Simulation summary

crystal  space group  case  functional  remark  result
CrPt₅  P6̄2m  -  HISS  not the ground state  net moment 0.44 μB per atom
BeCd3S4  P-43m  -0.5% biaxial strain in the (001) plane  GGA-PBEsol  -  lowest optical phonon at the zone centre (negative if imaginary) 54.06 cm⁻¹; mean electronic relative permittivity 6.141; long-wavelength refractive index (mean over directions) 2.478; birefringence (extraordinary less ordinary index) 0.008
Zr2FeGe  P21/m  -  GGA-PBEsol  -  density of states within about 0.2 eV of the Fermi level 0.735 states/eV per atom; shear modulus (Hill average) 53.06 GPa; Young's modulus (Hill average) 141.7 GPa; Poisson's ratio (Hill average) 0.336; longitudinal speed of sound in a polycrystal 5.365 km/s; transverse speed of sound in a polycrystal 2.669 km/s
V₂ZnPd₅  I4/mmm  -  PBEsol+DMFT  -  largest lasting moment of a d shell in the paramagnet 2.558 μB; largest instantaneous moment of a d shell 2.920 μB